Calculated properties

1. Hf2MnPt9 (space group P4/mmm): HSE06 hybrid DFT formation enthalpy -1.06 eV/atom
2. Fe$_3$Au$_5$ (space group Cmmm, No. 65): PET-OMat-S (machine-learned potential) (remark: without LO-TO splitting) maximum zone-center phonon frequency (no LO-TO splitting) 195 cm^-1
3. TiTaCu$_5$Pt (space group Pmm2, No. 25), -3.6% biaxial strain parallel to (001): WC average DOS within approximately ±0.2 eV of the Fermi level 0.657 states/eV per atom
4. MgPt$_4$Ni$_2$Pd$_2$ (space group Imm2, No. 44): DFT (PBEsol) average DOS within approximately ±0.2 eV of the Fermi level 1.229 states/eV per atom, spin polarisation in the vicinity of the Fermi level -19.03 %, maximum local spin moment 0.424 μB
5. Hf$_6$ScGaN (space group P3m1, No. 156): DFT (PBEsol) formation enthalpy -0.48 eV/atom
6. Co$_{13}$Sn$_3$ (space group Pm$\bar{3}$m, No. 221): PET-OMat-S (machine-learned potential) atomic volume 12.7 Å³/atom
7. ordered Ba$_{0.5}$Ca$_{0.5}$Mn$_2$As$_2$ (space group Pm, No. 6): BEEF-vdW average DOS within approximately ±0.2 eV of the Fermi level 0.687 states/eV per atom, maximum local spin moment 2.989 μB
8. Sn$_3$AsO$_4$F$_3$ (space group P1, No. 1), at the lattice parameters of Ge$_3$AsO$_4$F$_3$: HSE06+BSE lowest direct exciton binding energy 0.611 eV, E$_X$ (lowest bright state) 3.647 eV, n(589 nm) with excitonic effects 2.263
9. LiZrPdTl (space group P$\bar{4}$3m, No. 215): r2SCAN meta-GGA calculated density 9.477 g/cm3, mean nearest-neighbour (NN) spacing 2.733 Å, a-axis length 6.593 Å, average nearest-neighbor distance at the 8-coordinate Tl site 2.859 Å
10. Au$_2$N$_2$C$_2$SO (space group Pm, No. 6): TASK electron effective mass m* 0.92 m_e
11. W3C (space group Pnma), on the lattice of Cr3C: DFT (PBEsol) Debye characteristic temperature from elastic data 590.0 K
12. La2Sn2O7 (space group Fd-3m), -1.5% uniaxial strain along [110]: r2SCAN meta-GGA atomic volume 14.0 Å³/atom
13. CrTiBr$_5$ (space group Immm, No. 71): HSE06 hybrid DFT (remark: doubtful) calculated E$_{gap}$ 1.28 eV
14. CH$_3$F (space group P2$_1$/c, No. 14): GW (G₀W₀@r²SCAN) calculated E$_{gap}$ 11.61 eV
15. HfNbS$_3$Te (space group P3m1, No. 156), ε_[1$\bar{1}$00] = -0.75%, uniaxial: r²SCAN+rVV10 average transverse strain 0.179 %
16. SrNS4 (space group P-1): DFT (PBEsol) calculated density 3.139 g/cm3, mean nearest-neighbour (NN) spacing 1.976 Å, a-axis length 5.425 Å, unit-cell parameter b 5.689 Å, lattice parameter c 8.226 Å, average nearest-neighbor distance at the 4-coordinate N site 2.024 Å